Computed values

With r2SCAN+rVV10 with HSE06 band edges, we obtain for NiAl(110) on Hf-ended SrHfO3(010) (orthorhombic perovskite structure) an electron barrier height of 2.42 eV.
Calculations on ScNiGa2 on AlGaN2(000-1) with r2SCAN with HSE06 band edges (remark: this method failed its lab check) yield an electron barrier height of 2.07 eV and a hole barrier height of 2.11 eV.
With r2SCAN with hybrid band edges, we obtain for amorphous Hf0.9Sc0.1O1.95 on 4H-SiC (remark: a learned potential made the glass; this method failed a lab check: barrier for electrons) a conduction band discontinuity (Hf0.9Sc0.1O1.95 relative to 4H-SiC) of 0.851 eV.
Calculations on NbPtSi on SiGe(001) with r2SCAN with HSE06 band edges (remark: this method failed its lab check) yield an electron barrier height of 0.79 eV and a hole barrier height of 0.24 eV.
Calculations on an I4/mmm TiAl3(101) contact on P63mc ZnS(10-10) [4H polytype] with r2SCAN+rVV10 with HSE06 band edges (remark: this method failed a lab check: a barrier's change between two metals on one substrate) yield an electron barrier height of 1.22 eV and a hole barrier height of 2.22 eV.
Calculations on Sm on ZnTe(110) with r2SCAN with HSE06 band edges (remark: this method failed a lab check: a barrier's change between two contacts on one III–V crystal; this method failed a lab check: a barrier's change between two nitrides or other such compounds on Si or Ge; 4f levels left out) yield an electron barrier height of 0.83 eV and a hole barrier height of 1.12 eV.
Calculations on Pm-3m LaPd3(100) on P63/mmc MnTe(10-10) with r2SCAN+rVV10 with HSE06 band edges (remark: this method failed a lab check: a barrier's change between two metals on one substrate) yield an electron barrier height of 0.91 eV and a hole barrier height of 0.16 eV.
Calculations on a Fm-3m TaN(100) contact on Fd-3m Si(100) with r2SCAN+rVV10 with HSE06 band edges (remark: this method failed a lab check: a barrier's change between two metals on one substrate) yield an electron barrier height of 0.69 eV and a hole barrier height of 0.42 eV.